First-principles data

Compound & Space group & System & Functional & Remark & Resonance frequency for phonon scattering [THz] \\
\hline
4H-SiC & P6$_{3}$mc & Sr$_{Si}$, -2 charged defect on a quasi-cubic Si site of the 4H lattice & PBEsol (partly with r2SCAN force constants) + T-matrix & not checked against measurements; the defect's scattering is probably a little low; a weak resonance can come from the cell's size; from a small supercell, whose images affect the defect strongly & 3.0 \\
w-AlN & - & P$_{Al}$, net charge -2, off-centre P in the optimised geometry & r2SCAN + T-matrix & not checked against measurements; the defect's scattering is probably a little low; a weak resonance can come from the cell's size & 3.0 \\
diamond-cubic Ge & Fd-3m & Cd on Ge's site, charge -2 & r2SCAN + T-matrix & not checked against measurements & 1.7 \\
α-Al2O3 & #167 & Bi replacing Al, neutral & HSE06 (partly with r2SCAN force constants) + T-matrix & not checked against measurements & 2.8 \\
beta-Si$_{3}$N$_{4}$ & P6$_{3}$/m & H$_{N}$, N 2c site on the threefold axis, +2 charge state & r2SCAN + T-matrix & not checked against measurements; the defect's scattering is probably a little low; a weak resonance can come from the cell's size; this method makes the pure crystal's conductivity far too high; rough, as a distortion around the defect is nearly unstable & 4.5 \\
diamond cubic Si & Fd-3m & O on Si's site, neutral, O relaxed off the site, like an interstitial beside a vacancy & PBEsol (partly with r2SCAN force constants) + T-matrix & not checked against measurements; from a small supercell, whose images affect the defect strongly & 1.8 \\
c-BN & - & Ti$_{B}$, charge state +1 & r2SCAN + T-matrix & not checked against measurements; the defect's scattering is probably a little low; a weak resonance can come from the cell's size & 6.7 \\
MgO & Fm-3m & As on O's site, neutral, 1 unpaired electron & PBEsol (partly with r2SCAN force constants) + T-matrix & not checked against measurements; leaves out scattering by the defect's spin or reorientation; sensitive to a small gap between the defect's levels & 4.3 \\
zinc-blende InAs & - & Si$_{i}$, charge state +2 & r2SCAN + T-matrix & not checked against measurements; the defect's scattering is probably a little low; a weak resonance can come from the cell's size; the host's gap nearly or wholly closes in this functional & 2.8 \\
zinc-blende GaAs & - & F$_{i}$, charge state -1 & HSE06 (partly with r2SCAN force constants) + T-matrix & not checked against measurements; the defect's scattering is probably a little low; a weak resonance can come from the cell's size & 1.1 \\
zinc-blende AlP & F$\bar{4}$3m & Ge$_{P}$, charge state -1 & HSE06 (partly with r2SCAN force constants) + T-matrix & not checked against measurements; the defect's scattering is probably a little low; a weak resonance can come from the cell's size & 3.0 \\
ZnInGaO$_{4}$ & R3m & Sb$_{In}$, ordered structure, +2 charge state & HSE06 (partly with r2SCAN force constants) + T-matrix & not checked against measurements; the defect's scattering is probably a little low; a weak resonance can come from the cell's size; the real, disordered material conducts heat much less well & 2.6 \\
bixbyite In2O3 & Ia-3 & vacancy on O's site, neutral & HSE06 (partly with r2SCAN force constants) + T-matrix & not checked against measurements; a lower structure may have been missed; this charge state may not be the stable one & 1.9 \\
zinc-blende BAs & - & Hf$_{B}$, net charge +1, off-centre Hf in the optimised geometry & PBEsol (partly with r2SCAN force constants) + T-matrix & not checked against measurements; from a small supercell, whose images affect the defect strongly & 2.3 \\
zinc-blende GeSi & F$\bar{4}$3m & Br$_{Ge}$, ordered structure, +1 charge state & r2SCAN + T-matrix & not checked against measurements; rough, as its electronic state depends on the k-points; the real, disordered material conducts heat much less well; rough, as an atom is too loosely held to be harmonic & 1.6 \\
cubic BP & - & Si$_{i}$, charge state +2 & HSE06 (partly with r2SCAN force constants) + T-matrix & not checked against measurements; from a small supercell, whose images affect the defect strongly; the force constants are rough & 5.8 \\
α-GaN & - & K$_{Ga}$, charge state -2 & HSE06 (partly with r2SCAN force constants) + T-matrix & not checked against measurements; the defect's scattering is probably a little low; a weak resonance can come from the cell's size & 2.9 \\
zinc-blende AlAs & - & Fe$_{Al}$, charge state -1, 4 unpaired electrons & HSE06 (partly with r2SCAN force constants) + T-matrix & not checked against measurements; the defect's scattering is probably a little low; a weak resonance can come from the cell's size; leaves out scattering by the defect's spin or reorientation & 2.2 \\
diamond (C) & - & Mg$_{C}$, charge state -2 & HSE06 (partly with r2SCAN force constants) + T-matrix & not checked against measurements; from a small supercell, whose images affect the defect strongly & 9.4 \\